First-principles data

formula	space group	theory	bulk modulus K [GPa]	lab value
B8 BeTe	-	r2SCAN+rVV10	71	BeTe (F-43m): bulk modulus 66.8 GPa
Ba2FeO5Y	P21/c, #14	r2SCAN+U	79	-
O7Sr3TiV	I4mm, #107	r2SCAN+U	149	-
Pt3RhSb8	P2/m, #10	r2SCAN+rVV10	118	-